crystal & symmetry & case & functional & remark & result \\
\hline
Ta$_3$NbC$_4$ & Cmmm & - & GGA-PBE & - & average DOS within approximately ±0.4 eV of the Fermi level 0.326 states/eV per atom \\
Ti$_2$Co$_3$Ga & P6$_3$/mmc & - & GGA-PBE & - & average DOS within approximately ±0.4 eV of the Fermi level 1.289 states/eV per atom \\
Hf$_2$ZrTa$_3$N$_6$ & P3m1 & - & r2SCAN+rVV10 & - & average DOS within approximately ±0.4 eV of the Fermi level 0.284 states/eV per atom \\
CoCuSi4 & R-3m & neutral Co interstitial, 24-atom cell & GGA-PBE & - & average DOS within approximately ±0.4 eV of the Fermi level 0.275 states/eV per atom \\
hcp Ir & P63/mmc & Mn substituting for Ir, 2.78% Mn & GGA-PBE & - & average DOS within approximately ±0.4 eV of the Fermi level 1.192 states/eV per atom; spin polarization near E$_F$ 3.66 %; net spin magnetic moment per cell 2.241 μB; largest on-site spin moment 2.876 μB \\
WMo$_7$N$_8$ & Cm & neutral Mo-site vacancy (V$_{Mo}$) (site 5 of 5), periodic cell with 32 atoms & r²SCAN & - & average DOS within approximately ±0.4 eV of the Fermi level 0.373 states/eV per atom \\
GeSi$_2$C$_2$Sn & P3m1 & neutral Ge-site vacancy (V$_{Ge}$), periodic cell with 24 atoms & GGA-PBEsol & - & average DOS within approximately ±0.4 eV of the Fermi level 0.170 states/eV per atom \\
MoReS$_2$Se$_2$ & P1 & neutral native Mo interstitial (Mo$_{i}$), periodic cell with 24 atoms & rev-vdW-DF2 & doubtful: the cells may differ in a second way, such as a distortion that only some of them made, so their differences needn't come from the stated change & average DOS within approximately ±0.4 eV of the Fermi level 0.441 states/eV per atom \\
fluorite-type Al2Cu & Fm-3m & Mn substituting for Cu, 1 in 8 & WC & - & average DOS within approximately ±0.4 eV of the Fermi level 0.375 states/eV per atom; spin polarization near E$_F$ -1.28 %; net spin magnetic moment per cell 1.663 μB; largest on-site spin moment 1.627 μB \\
L12 PtAu$_3$ & - & Zn dopant on a Pt site (Zn$_{Pt}$), 1-in-8 replacement & LDA & - & average DOS within approximately ±0.4 eV of the Fermi level 0.343 states/eV per atom \\
Al$_4$N$_3$P & P3m1 & S dopant on a P site (S$_{P}$), 1-in-4 replacement & r2SCAN+SOC & - & average DOS within approximately ±0.4 eV of the Fermi level 0.105 states/eV per atom \\
Ti2RuAl & P4/mmm & - & vdW-DF-C09 & doubtful: the average over energy may be far from the value at the Fermi level itself, and can even change the other way & average DOS within approximately ±0.4 eV of the Fermi level 0.801 states/eV per atom \\
NiH & Fm-3m & - & GGA-PBEsol & - & average DOS within approximately ±0.4 eV of the Fermi level 0.547 states/eV per atom \\
ScIrAs & P31m & neutral native Ir interstitial (Ir$_{i}$), periodic cell with 27 atoms & r²SCAN & - & average DOS within approximately ±0.4 eV of the Fermi level 0.406 states/eV per atom \\
Ti2AlN & P63/mmc & neutral Ti vacancy, 32-atom cell & GGA-PBEsol & - & average DOS within approximately ±0.4 eV of the Fermi level 0.445 states/eV per atom \\
MoSiC$_2$ & P3m1 & - & r²SCAN & - & average DOS within approximately ±0.4 eV of the Fermi level 0.399 states/eV per atom \\
Si$_7$C & C2/m & - & GGA-PBE & - & average DOS within approximately ±0.4 eV of the Fermi level 0.094 states/eV per atom \\
NbZrCN & P3m1 & - & GGA-PBEsol & - & average DOS within approximately ±0.4 eV of the Fermi level 0.235 states/eV per atom \\
TaWSi4 & C2/m & - & r²SCAN & - & average DOS within approximately ±0.4 eV of the Fermi level 0.225 states/eV per atom \\
La$_3$TeS$_2$ & I4/mmm & - & WC & - & average DOS within approximately ±0.4 eV of the Fermi level 0.541 states/eV per atom \\
rock-salt cadmium telluride & - & - & GGA-PBE & doubtful & average DOS within approximately ±0.4 eV of the Fermi level 0.343 states/eV per atom \\
Fe$_6$PtNi & P4/mmm & neutral Ni antisite on the Pt site (Ni$_{Pt}$), periodic cell with 32 atoms & GGA-PBEsol & - & average DOS within approximately ±0.4 eV of the Fermi level 1.021 states/eV per atom; spin polarization near E$_F$ -47.98 %; net spin magnetic moment per cell 68.17 μB; largest on-site spin moment 2.701 μB \\
Heusler MnCo2Si & Fm-3m & neutral Co vacancy, 32-atom cell & r²SCAN & - & average DOS within approximately ±0.4 eV of the Fermi level 0.314 states/eV per atom; spin polarization near E$_F$ 83.22 %; net spin magnetic moment per cell 37 μB; largest on-site spin moment 3.101 μB \\
CuCrSe2 & R3m & - & SCAN & - & average DOS within approximately ±0.4 eV of the Fermi level 0.077 states/eV per atom; spin polarization near E$_F$ 58.58 %; largest on-site spin moment 3.018 μB \\